At the PBEsol on r2SCAN+rVV10 geometries level, a zero-bias MIM junction of FE Hf$_{0.5}$Zr$_{0.5}$O$_{2}$(001) (Pca2_1) with W(110) on both sides (8 cation planes thick, ordered alloy, bcc W strained to fit the film, abrupt single-domain model, polarization counted from cubic fluorite, with 1 O added for each outermost cation at its top interface, polarized toward the top interface) (remark: not checked against measurements; includes any change in the interface's reconstruction) shows an uncorrected oxygen incorporation energy at the stoichiometric interface with respect to O$_{2}$ at 0 K of -3.84 eV per O added.
According to r2SCAN+rVV10, a shorted MIM capacitor with a wurtzite Al$_{0.67}$Sc$_{0.33}$N(0001) dielectric and Al(111) electrodes (8 cation planes thick, ordered alloy with zigzag chains of the rarer cation, fcc Al strained to fit the film, abrupt single-domain model, with 1/3 O added for each outermost cation at its top interface, polarized away from the top interface) (remark: not checked against measurements; an electrode reconstructed; an electrode reconstructed in the reference capacitor; includes any change in the interface's reconstruction) has an uncorrected oxygen incorporation energy at the stoichiometric interface with respect to O$_{2}$ at 0 K of -4.74 eV per O added.
According to RPBE on r2SCAN+rVV10 geometries, an orthorhombic (Pca2_1) Hf$_{0.5}$Zr$_{0.5}$O$_{2}$(001) ferroelectric capacitor with Ti-terminated TiN(111) electrodes at zero bias (8 cation planes thick, ordered alloy, rock-salt TiN strained to fit the film, abrupt single-domain model, polarization counted from cubic fluorite, with 1/2 O added for each outermost cation at its top interface, polarized toward the top interface) (remark: not checked against measurements; the reference film became distorted at an interface; includes any change in the interface's reconstruction) has an uncorrected oxygen incorporation energy at the stoichiometric interface with respect to O$_{2}$ at 0 K of -4.65 eV per O added.
According to r2SCAN+rVV10, a zero-bias MIM junction of FE Hf$_{0.5}$Zr$_{0.5}$O$_{2}$(111) (Pca2_1) with Ru(0001) on both sides (6 cation planes thick, ordered alloy, hcp Ru strained to fit the film, abrupt single-domain model, polarization counted from cubic fluorite, with 1/4 O added for each outermost cation at its top interface, polarized away from the top interface) (remark: not checked against measurements; includes any change in the interface's reconstruction) has an uncorrected oxygen incorporation energy at the stoichiometric interface with respect to O$_{2}$ at 0 K of -2.41 eV per O added.